Computed values

According to r²SCAN+rVV10, C$_6$H$_7$BrClN (Pca2$_1$, #29) has an electrons per atom (filled shells, Br 4p) of 5.7, a band centre from the valence band top (filled shells, Br 4p) of -0.46 eV, an electrons per atom (filled shells, Cl 3p) of 5.1 and a band centre from the valence band top (filled shells, Cl 3p) of -2.85 eV.
At the r²SCAN+rVV10 level, La4RuBi2 (I4/mmm) shows a mean Bader charge (La) of 1.27 e, a mean Bader charge (Ru) of -1.60 e and a mean Bader charge (Bi) of -1.74 e.
At the DFT (r2SCAN) level, ScMg$_2$Rh$_3$ (P$\bar{3}$m1, #164) shows a permittivity at 633 nm (ε1) of -3.8 and a permittivity at 633 nm (ε2) of 16.
At the r²SCAN+U level, Sn$_3$MoF$_9$ (Cc, #9) shows a shear modulus of 8.7 GPa, a Young's modulus of 21.7 GPa, a Poisson ratio of 0.25, a density of 4.00 g/cm³, a hydrostatic bulk modulus of 13.0 GPa and a universal anisotropy index of 2.5.
At the DFT (r2SCAN) level, TlSi$_3$BO$_8$ (P$\bar{1}$, #2) shows a field gradient Vzz (Tl) of 7.39 ×10²¹ V/m², a field gradient's asymmetry (Tl) of 0.32, a field gradient Vzz (B) of -0.27 ×10²¹ V/m², a field gradient's asymmetry (B) of 0.72, a quadrupole coupling size (B) of 0.264 MHz and a highest NQR line (B) of 0.143 MHz.
At the DFT (r2SCAN) level, WNiB$_2$ (Pnma, #62) shows a colour CIELAB (L*) of 76, a colour CIELAB (a*) of 4, a colour CIELAB (b*) of 5 and a colour CIELAB (C*) of 6.
At the DFT (r2SCAN) level, La$_2$MgAg (P4/mmm, #123) shows a quadrupole coupling size (Mg) of 1.57 MHz, a highest NQR line (Mg) of 0.472 MHz, a field gradient Vzz (Ag) of 3.49 ×10²¹ V/m² and a field gradient's asymmetry (Ag) of 0.00.
At the r²SCAN+rVV10 level, BaCu$_2$Sb$_4$ (Fddd, #70) shows an absorption of a small sphere in water (400 to 700 nm) of 12 μm²/μm³ and an absorption of a small sphere in water (700 to 1350 nm) of 4.3 μm²/μm³.
According to DFT (r2SCAN), ordered Ga$_{0.25}$Al$_{0.75}$ (I4/mmm, #139) has a plasma frequency of 12.18 eV, a rms Fermi velocity of 16.0 ×10⁵ m/s, a resistivity times mean free path of 5.49 ×10⁻¹⁶ Ω m², a lowest plasma frequency of 11.83 eV, a highest plasma frequency of 12.34 eV and a resistivity times mean free path along best axis of 5.38 ×10⁻¹⁶ Ω m².
At the DFT (r2SCAN) level, ScMnCo$_4$ (F$\bar{4}$3m, #216) shows a density of 7.15 g/cm³.
At the DFT (r2SCAN) level, LiTi$_3$N$_4$ (Cmmm, #65) shows a states at the Fermi level per eV per atom of its element (Ti 3d) of 0.38 and a states at the Fermi level per eV per atom of its element (N 2p) of 0.064.
According to r²SCAN+U, manganese sulphate (MnSO$_4$) (Pmn2$_1$, #31) has a bulk modulus of 73 GPa.
At the GW (G0W0 from r²SCAN) level, SrCaZnP$_2$ (Cmc2$_1$, #36) shows a computed least direct gap of 2.08 eV, a quasiparticle weight at valence top of 0.76, a quasiparticle weight at conduction bottom of 0.79, a computed band gap with spin-orbit coupling of 1.86 eV and a computed least direct gap with spin-orbit coupling of 2.08 eV.
At the DFT (r2SCAN) level, Ni4GaAl3 (R3) shows a reflectance (450 nm) of 54 %, a reflectance (550 nm) of 51 %, a reflectance (633 nm) of 43 % and a reflectance (650 nm) of 44 %.
At the r²SCAN+rVV10 level, C6H4Ag2N8 (Pna21) shows a bulk over shear modulus of 3.59, a longitudinal sound speed of 3.58 km/s, a transverse sound speed of 1.61 km/s, a mean sound speed of 1.82 km/s, a Debye temperature of 244 K and a minimum lattice thermal conductivity of 0.77 W/(m K).
At the r²SCAN+U level, Ti$_2$VO$_4$ (Fdd2, #43) shows a gap slope with pressure of 0.9 meV/GPa, a computed gap slope with log volume of -0.15 eV, a computed least direct gap slope with log volume of 2.41 eV, a log moment slope with log volume of 0.56 and a hydrostatic bulk modulus of 171 GPa.